Task: estimate the r²SCAN+rVV10 result for the reaction Si-O + H2O → Si-OH + H-O of one molecule with one Si-O bond in Y2Si2O7 glass (one site chosen for a low-lying TS, bond length 1.62 Å, attacked Si neighbors: 4 O, leaving O neighbors: 1 Si + 2 Y, angles to the bond: 94°, 126°) (remark: barely checked against measurements; a learned potential made the glass; other bonds change too; probably about 0.2 eV too low, to judge by coupled cluster on molecules; the search is unsure in glasses with a metal; the attacked bond doesn't fully break).
Answer: energy of the transition state with respect to the separated reactants (free molecule and glass) 0.22 eV

Task: estimate the harmonic transition-state theory on rev-vdW-DF2 result for the reaction CH3OH* → CH2OH* + H* on Ni(111) (remark: this method missed its lab check on barriers).
Answer: log10 of the forward rate coefficient in s⁻¹ at 200 °C 5.7, log10 of the forward rate coefficient in s⁻¹ at 300 °C 6.9, log10 of the forward rate coefficient in s⁻¹ at 400 °C 7.7, log10 k_b (s⁻¹ per site, unit coverages) at 300 °C 7.2 and log10 of the reaction probability per incident gas molecule at 300 °C -4.4

Q: What does rev-vdW-DF2 give for C substituting for one Zr atom at a depth of 1.1 Å in Si-terminated ZrSi2(021) (axes c < a < b, C relaxes off the site) (remark: this method missed its lab check on pure metals; metastable, as a structure with a displaced host atom lies lower)?
A: The ΔE for host + CH4(g) → host with C in place of one Zr + 2 H2(g) + Zr(s) is 5.66 eV and the solute segregation energy (zero at the corresponding site 4.6 Å deep, negative where this site is more stable) is -0.73 eV.

Task: estimate the LAK result for CaCu2Ge2 [I4/mmm] (remark: not checked against measurements).
Answer: areal ballistic conductance for transport normal to the (001) plane 0.676 ×10¹⁵ S/m², areal ballistic conductance for transport normal to the (100) plane 0.541 ×10¹⁵ S/m², areal ballistic conductance for transport normal to the (110) plane 0.541 ×10¹⁵ S/m², areal ballistic conductance for transport normal to the (101) plane 0.571 ×10¹⁵ S/m², areal ballistic conductance for transport normal to the (111) plane 0.555 ×10¹⁵ S/m² and ⟨G/A⟩ in the ballistic limit, averaged over all plane normals 0.595 ×10¹⁵ S/m²

Task: estimate the optB88-vdW on rev-vdW-DF2 geometries result for an ordered monolayer of the sulfonic acid C8H18O3S (R-SO3H → RSO3* + H*, R = octyl, H* on a surface anion) on bare (-111) surface of the monoclinic polymorph of HfO2 (Γ = 2.29 molecules nm⁻², 1/cell) (remark: not checked against measurements).
Answer: grafting energy per molecule from the vapour onto the ungrafted surface (favourable when negative) -4.10 eV

Task: estimate the r²SCAN+rVV10 result for polar o-ZrO2 co-doped with cation-site Sc (6.25%) and anion-site F (3.12%) (fully relaxed, one Zr30Sc2O62F2 SQS, uniform switching through the tetragonal P4_2/nmc structure) (remark: not checked against measurements).
Answer: ΔE_sw (switching barrier) 46.5 meV per formula unit, E_reversed − E_initial (dopants fixed in place) 7.2 meV per formula unit and spontaneous polarisation along c, taken as half the switched charge 50.9 μC/cm2

Q: What does harmonic transition-state theory on RPBE//rev-vdW-DF2 give for the reaction WO2* → WO* + O* on Si-terminated tetragonal WSi2(112)?
A: The log10 of the reaction probability per incident gas molecule at 300 °C is 0.0.

Task: estimate the scalar-relativistic r²SCAN result for the magnesium–rhenium neutral-atom pair in isolation (lowest electronic state found, relative to the separated-atom limit) (remark: not checked against measurements; lacks spin-orbit coupling, which matters here).
Answer: E_int at R = 1.5 Å 14.29 eV, E_int at R = 1.6 Å 9.692 eV, E_int at R = 1.8 Å 4.447 eV, E_int at R = 2 Å 2.016 eV, E_int at R = 2.2 Å 0.567 eV and E_int at R = 2.4 Å -0.098 eV

Task: estimate the r²SCAN result for Ca_C in C [Fd-3m] (remark: this charge state isn't settled).
Answer: Bader charge on Ca for defect charge state q = 0 1.07 e

Task: estimate the ωB97X-D3(BJ) result for gaseous ZnMe(OMe) (name: methoxo(methyl)zinc).
Answer: center–ligand internuclear distance R(Zn–C) 1.922 Å, interatomic distance d(Zn-O) 1.777 Å and angle subtended at Zn by C and O 176 degrees

Task: estimate the r²SCAN+rVV10 result for single Cu atom on freestanding 1T-TiS2 monolayer with two S vacancies at nearest sites on opposite faces (TS for passing through the sheet).
Answer: distance from the sheet's mid-plane 0.00 Å, electrons lost by Cu according to Bader charge analysis 0.31 e, m_Hirshfeld(Cu) 0.03 μ_B, M_tot 5 μ_B, distance of closest approach between Cu and S atoms 2.19 Å and distance of closest approach between Cu and Ti atoms 2.53 Å

Task: estimate the HSE06-D3(BJ)//r²SCAN+rVV10 result for the reaction O-[C3H9Si]* + MoO2Cl2 → O-MoO2Cl* + [C3H9Si]Cl at a full inhibitor layer of (dimethylamino)trimethylsilane (bound by SiMe3(NMe2) + H* → SiC3H9* + C2H7N; 3.0 per nm²) on hydroxylated (-111) surface of monoclinic ZrO2, with 4.5 bridging OH groups per nm² (1.33 nm² of surface per supercell) (remark: not checked against measurements; the top may be a constrained point on the way into the layer).
Answer: E_TS relative to the separated reactants 0.44 eV

Task: estimate the transition-state theory on HSE06-D3(BJ)//r²SCAN+rVV10 result for bis(cyclopentadienyl)dimethylhafnium adsorbed on a full inhibitor layer of acetic acid (bound by AcOH + NH2* → C2H3O2* + NH3; 4.3 per nm²) on amorphous Si3N4 with 4.3 NH2 and 4.3 NH per nm² (1.16 nm² cell) (remark: not checked against measurements; one patch of a glass that a learned potential made; the slab has a lower form; with estimated vibrations).
Answer: Arrhenius activation energy of molecular desorption at 250 °C 0.79 eV, lg(k_des/s⁻¹), molecular desorption, T = 150 °C 8.4, lg(k_des/s⁻¹), molecular desorption, T = 250 °C 10.2 and lg(k_des/s⁻¹), molecular desorption, T = 350 °C 11.4

Q: What does r²SCAN on PBEsol geometries give for randomly placed C atoms on N sites in HfN [Fm-3m] (2.9 per 100 lattice sites, or 6% of the N sites)?
A: The g(E_F), electronic density of states per atom at the Fermi level is 0.31 states/(eV atom).

Task: estimate the scalar-relativistic Hartree-Fock result for the aluminum–tellurium neutral-atom pair in isolation (b = 0 trajectory on the lowest electronic state found, as a function of relative translational energy) (remark: not checked against measurements).
Answer: r_min at 1000 eV 0.546 Å and r_min at 3000 eV 0.3672 Å

Q: What does r²SCAN give for the O2 interstitial in amorphous In-Ga oxide with a cation ratio of In:Ga = 1:1 (E_F = E_CBM, with respect to O2(g), site bordering a void, geometry at charge 0: spin-triplet O2, both O atoms without metal bonds) (remark: a learned potential made the glass; not checked against measurements, and a related check on crystals missed; without dispersion; one site in one model)?
A: The E_form, charge state 0 is 0.36 eV and the E_form, charge state -1 is 0.25 eV.

Task: estimate the scalar-relativistic r²SCAN result for an isolated pair of neutral Mo and Lu atoms (lowest electronic state found, the interaction energy over the bare nuclei's repulsion) (remark: not checked against measurements).
Answer: screening function Φ(R = 1.4 Å) 0.000935, screening function Φ(R = 1.5 Å) 0.000589, screening function Φ(R = 1.6 Å) 0.000360, screening function Φ(R = 1.8 Å) 0.000101, screening function Φ(R = 2 Å) -1.37e-05 and screening function Φ(R = 2.2 Å) -5.8e-05

Task: estimate the transition-state theory on rev-vdW-DF2//r²SCAN+rVV10 result for bis(cyclopentadienyl)dimethylhafnium adsorbed on a full inhibitor layer of acetylacetone (enol) (bound by Hacac → C5H7O2* + ½ H2; 2.7 per nm²), less one molecule per cell, on bare tungsten(110) (1.48 nm² supercell, gas pressure 10 Pa) (remark: not checked against measurements; with estimated vibrations).
Answer: log10 θ_mol,eq (fractional, non-reactive) at 250 °C -0.1

Q: What does HSE06 on r²SCAN geometries give for a-SiO2 (low density) containing one interstitial Na atom (charge: +1, configurational average over supercells) (remark: not checked against measurements; the glass is a bond-switching model)?
A: The migration barrier over 10 Å from the lowest-energy site is 0.41 eV.

Task: estimate the PBEsol ΔSCF on r²SCAN geometries result for F on O's site next to interstitial H in HfZrO4 [Pc] (polar orthorhombic phase, Hf and Zr in alternate (001) planes, charge -2, on the O site with 2 Zr at 2.04 to 2.16 Å and 1 Hf at 2.13 Å, atom: F with 1 Hf at 2.18 Å, 2 Zr at 2.24 to 2.33 Å and 5 O at 2.52 to 2.72 Å, part of the defect) (remark: such values missed their lab check, which had only other elements).
Answer: F 1s BE shift referenced to the fluorine-on-oxygen defect with charge +1 -0.76 eV

Q: What does LAK ΔSCF on r²SCAN geometries give for an O atom (of a hydroxyl; neighbours Ga at 1.96 Å (which has 5 O), Ga at 1.99 Å (5 O); H at 0.982 Å; 0.98 Å from the defect) at interstitial H (charge -1; as a hydroxyl; nearest metals Ga at 2.6 Å, Zn at 2.6 Å, Ga at 2.7 Å, Zn at 2.7 Å and In at 3.0 Å) in a-InGaZnO4 (cooling rate 270 K/ps) (remark: a learned potential made the glass; it may ionize in a larger cell; metals trap two of the electrons, and in HSE06 such forms are almost never as stable as charge +1; includes a lasting rearrangement of the glass; without the cell's charged background, about 0.2 eV higher per unit of positive charge)?
A: The ΔBE(O 1s) relative to the O mean in the defect-free film is 1.04 eV.

Task: estimate the PBE0-D3(BJ)//ωB97X-D3(BJ) result for an intermediate of the gas-phase ligand exchange Cu(iPr-amd) + SiH3N(CH3)2 → Cu(N(CH3)2) + SiH3N(C(CH3)(NCH(CH3)2))(CH(CH3)2) (singlet, with both the old and the new bonds; iPr-amd: N,N'-diisopropylacetamidinate) (remark: not checked against measurements).
Answer: ΔH_298 with respect to the isolated reactants -107.2 kJ mol⁻¹

Q: What does r²SCAN on r²SCAN+rVV10 geometries give for a free-standing (0001) film of 4 cation layers cut from hexagonal (P-3m1) La2O3 (3.9 × 3.9 × 6.1 Å cell setting, 2×2 lateral supercell, uptake of 3 H2O per 53 Å² of each surface) (remark: not checked against measurements; the film left that phase as it relaxed, and what it became depends on the search; the phase may yet survive in DFT; sensitive to the arrangement of H)?
A: The magnitude of the vacuum-level offset between the two faces is 0.00 eV.

Task: estimate the r²SCAN with semicore states result for an In atom (bonded to 5 O at 2.07 to 2.21 Å) in non-crystalline In–Ga–Zn oxide with [In]:[Ga]:[Zn] = 5:1:3 (quenched, defect-free, sample ID 4) (remark: such values missed their lab check, which had only other elements; a learned potential made the glass).
Answer: ¹¹⁵In NQCC (C_Q) 173 MHz

Q: What does PBEsol + Boltzmann transport with a constant mean free path give for Cu4NaSb2 [R-3m] (r2SCAN-relaxed structure) (remark: the same calculation in r2SCAN missed its lab check; the mean Hall coefficient's sign depends on the scattering that is assumed; so anisotropic that a polycrystal's value can lie far from the mean; numerically unsure, as it hardly conducts in one direction)?
A: The ordinary low-field Hall coefficient R_H for B ∥ a at 295 K (negative for electrons) is 16.5 ×10⁻¹⁰ m³/C, the 295 K low-field ordinary Hall coefficient (B along c, electrons negative, holes positive) is 3.98 ×10⁻¹⁰ m³/C and the directional mean of the ordinary Hall coefficient for ω_cτ ≪ 1 at 295 K (R_H < 0 for electrons) is 12.3 ×10⁻¹⁰ m³/C.

Task: estimate the harmonic transition-state theory on optB88-vdW//rev-vdW-DF2 result for the reaction Ru(chd)(CO)3* → Ru(CO)3* + chd* on Ru(10-15) (chd: 1,3-cyclohexadiene) (remark: the same calculation in rev-vdW-DF2 missed its lab check on barriers; it probably has a faster way to split; DFT didn't follow the whole path).
Answer: log10 of the forward rate coefficient in s⁻¹ at 200 °C 6.5, log10 of the forward rate coefficient in s⁻¹ at 300 °C 7.7, log10 of the forward rate coefficient in s⁻¹ at 400 °C 8.6, log10 k_b (s⁻¹ per site, unit coverages) at 300 °C -10.8 and log10 of the reaction probability per incident gas molecule at 300 °C 0.0

Q: What does r²SCAN give for interstitial B at the (211) twin boundary in θ-CuAl2 (one solute per 0.74 nm² of boundary area) (remark: not checked against measurements)?
A: The lowest segregation energy relative to an interstitial site in bulk CuAl2 (negative = favored) is -0.62 eV.

Task: estimate the transition-state theory with Eckart tunneling on PW6B95-D3(BJ)//ωB97X-D3(BJ) result for the abstraction SiH2Cl2(g) + NH2(g) → SiHCl2(g) + NH3(g).
Answer: log10 k at 100 °C (high-pressure limit, k in cm³ molecule⁻¹ s⁻¹) -13.6, log10 k at 200 °C (high-pressure limit, k in cm³ molecule⁻¹ s⁻¹) -13.4, log10 k at 300 °C (high-pressure limit, k in cm³ molecule⁻¹ s⁻¹) -13.2 and log10 k at 400 °C (high-pressure limit, k in cm³ molecule⁻¹ s⁻¹) -13.1

Q: What does r²SCAN give for an O atom (bonded to 1 Ga and 2 Zn; 3.75 Å from the defect) at interstitial H (charge -1; as a hydroxyl; nearest metals Zn at 2.3 Å, In at 2.4 Å, In at 2.7 Å, In at 2.8 Å and In at 3.0 Å) in amorphous In-Ga-Zn oxide (In:Ga:Zn = 3:1:2) (remark: not checked against measurements; a learned potential made the glass; metals trap two of the electrons, and in HSE06 such forms are almost never as stable as charge +1; includes a lasting rearrangement of the glass; without the cell's charged background, about 0.2 eV higher per unit of positive charge; with the core hole its sign may differ)?
A: The O 1s binding energy shift in the initial-state approximation, relative to the O mean in the pristine film is 0.10 eV and the O 1s BE shift (initial state only, same atom, defective minus pristine) is -0.25 eV.

Task: estimate the HSE06 on r²SCAN geometries result for an H atom (of a hydroxyl; nearest O at 1.000 and 1.71 Å; its O has Ga at 1.85 Å (which has 4 O), In at 2.21 Å (6 O)) at interstitial H (charge +1; as a hydroxyl; nearest metals Ga at 2.4 Å, In at 2.6 Å, In at 2.9 Å, Zn at 3.0 Å and Ga at 3.1 Å) in non-crystalline In–Ga–Zn oxide with [In]:[Ga]:[Zn] = 2:3:1 (remark: such values missed their lab check, which had only other elements; a learned potential made the glass; includes a lasting rearrangement of the glass).
Answer: quadrupolar coupling C_Q(²H) 0.193 MHz and asymmetry η_Q of the quadrupole coupling tensor 0.14

Task: estimate the optB88-vdW//rev-vdW-DF2 result for the reaction cyclo[CH(SiI2)CHCHCHCH]* → (Cp)* + SiI2* on Si-terminated hexagonal MoSi2(10-11) (remark: not checked against measurements; the surface itself rearranges).
Answer: reaction energy with each species adsorbed separately -0.04 eV

Q: What does ωB97M-V/C-PCM//B3LYP-D4 give for Si–O bond cleavage in SiF3-OSi(OH)2F (a cluster model of SiO2) by H3PO4 in aqueous solution (3 additional explicit H₂O, etchant at 1 mol L⁻¹, associative reaction path) (remark: this method missed its lab check; in ωB97M-V/SMD it lies below a neighboring minimum, so is no barrier from that side)?
A: The G(TS3, H transfer) − G(isolated reactants) at 25 °C is 29.4 kJ mol⁻¹.